{"formula": "Hg1 S1 Se1 Zn1", "sg": "P3m1, no. 156", "case": "at 1 GPa", "xc": "r²SCAN", "average volume per atom [Å^3/atom]": 24.0}
{"formula": "N7 Nb6 Ti1", "sg": "R-3m, no. 166", "xc": "GGA-PBEsol", "E_f [eV atom⁻¹]": -1.32}
{"formula": "Re2 Se3 Te1", "sg": "P3m1, no. 156", "xc": "PBE+D3(BJ)", "average volume per atom [Å^3/atom]": 20.4}
{"formula": "Mg3 O4 Zn1", "sg": "P4/mmm, no. 123", "case": "uniaxial [001] strain of -4.5%, laterally clamped", "xc": "LDA", "remark": "without LO-TO splitting", "top zone-centre optical mode [cm^-1]": 695}
{"formula": "Cr1 Pt1 S4", "sg": "P2/m, no. 10", "case": "biaxially strained by +3% in the (100) plane", "xc": "r²SCAN", "density of electronic states g(E) within roughly 0.2 eV on either side of the Fermi level [states/eV per atom]": 0.344, "near-EF spin polarization [%]": 9.24, "highest spin moment of any atom [μB]": 2.703}
{"formula": "Hf1 O1 Se1", "sg": "F-43m, no. 216", "xc": "rSCAN", "E_f [eV atom⁻¹]": -1.63}
{"formula": "Cd1 Cl2", "sg": "Pnnm, no. 58", "case": "lattice parameters set to CaCl2 values", "xc": "GGA-PBEsol", "Debye temperature derived from elastic moduli [K]": 166.6}
{"formula": "Hg1 S1 Te1 Zn1", "sg": "R3m, no. 160", "xc": "LDA", "arithmetic mean of the Voigt and Reuss shear moduli [GPa]": 20.24, "Young's modulus E in the Hill approximation [GPa]": 55.56, "elastic stiffness c11 [GPa]": 105.7, "elastic stiffness c12 [GPa]": 60.68, "elastic stiffness c13 [GPa]": 50.71, "elastic stiffness c33 [GPa]": 118.6}
{"formula": "Ge1 O4 Sn1", "sg": "I41md, no. 109", "case": "biaxially strained by +1.5% in the (001) plane", "xc": "PET-MAD-S 1.6 (machine-learned potential)", "average volume per atom [Å^3/atom]": 11.0}
{"formula": "Hf1 Si2 Ti1", "sg": "P21/m, no. 11", "case": "uniaxial [010] strain of +2%, laterally clamped", "xc": "LDA", "remark": "doubtful", "strain-induced change in total energy [meV/atom]": 4.929}
{"formula": "orthorhombic CsPbBr3", "sg": "Pnma", "case": "+2% uniaxial strain along [100]", "xc": "r²SCAN", "longest Pb–neighbour distance in the first coordination sphere [Å]": 3.235, "avg. transverse strain εT [%]": -0.622}
{"formula": "MgZnO2", "sg": "P4/mmm", "case": "-3% biaxial strain in the (001) plane", "xc": "LDA+U", "strain-induced change in total energy [meV/atom]": 20.66, "average in-plane stress (tensile positive) [GPa]": -12.35}
{"formula": "Fe4Co5Ni", "sg": "P4/mmm", "case": "+1.5% uniaxial strain along [100]", "xc": "PET-OMat-S (machine-learned potential)", "strain-induced change in total energy [meV/atom]": 0.491, "stress along the uniaxial loading direction (positive for tension) [GPa]": 0.967}
{"formula": "C2 Si1 Zr1", "sg": "P63mc, no. 186", "xc": "GGA-PBEsol", "remark": "doubtful", "direction-averaged optical dielectric constant": 14.34, "directionally averaged long-wavelength refractive index": 3.787}
{"formula": "SiGe", "sg": "C2/c", "case": "at 2 GPa", "xc": "r²SCAN", "cell parameter a [Å]": 7.786, "b [Å]": 7.786, "lattice parameter c [Å]": 6.740, "ρ [g/cm³]": 4.009, "⟨dNN⟩ [Å]": 2.361, "shortest Si–neighbor distance in the first coordination shell [Å]": 2.338}
{"formula": "Cd1 Te2 Zn1", "sg": "Cm, no. 8", "case": "biaxially strained by -3% in the (001) plane", "xc": "r²SCAN", "electron band mass [mₑ]": 0.11}